Simulation summary

crystal  space group  case  method  result  lab value
hexagonal rhenium diboride  P63/mmc  Fe_Re, 1-in-8 replacement  PBE  lattice constant a 2.898 Å; c lattice constant 7.431 Å; average distance from the dopant site to its 8 nearest neighbors 2.215 Å; relative change in volume per atom -1.729 %  -
W3MoS4Te4  P3m1  Bi_Te (site 4 of 4), 25% Bi doping  rev-vdW-DF2  lattice constant a 3.328 Å; c lattice constant 26.81 Å; average distance from the dopant site to its 3 nearest neighbors 2.968 Å; relative change in volume per atom 0.252 %  -
LiSb  P4/mmm  -  r2SCAN  lattice constant a 3.173 Å; c lattice constant 4.259 Å  -
In3AlP2As2  R3m  Ge substituting for As (next to 3 Al and 1 In), 12.5% Ge  PBE  lattice constant a 4.207 Å; c lattice constant 41.46 Å; average distance from the dopant site to its 4 nearest neighbors 2.545 Å; relative change in volume per atom 0.178 %  -
FePt2Hg  P4/mmm  -  PBE  lattice constant a 2.879 Å; c lattice constant 7.770 Å  -
niobium carbide (NbC)  I4/mmm  S_C, 12.5% S doping, +1.6% biaxial strain in the (001) plane  PBEsol  lattice constant a 3.196 Å; c lattice constant 4.533 Å; average distance from the dopant site to its 6 nearest neighbors 2.436 Å; relative change in volume per atom 2.553 %  -
Ga2Al2N2AsP  P2  -  r2SCAN  lattice constant a 4.983 Å; unit-cell edge length b 4.986 Å; c lattice constant 5.018 Å  -
tetragonal germanium arsenide  -  -  PBE  lattice constant a 3.730 Å; c lattice constant 6.036 Å  a = 3.715, c = 5.832 Å (tetragonal high-pressure phase (distorted NaCl), quenched, X-ray precession photographs)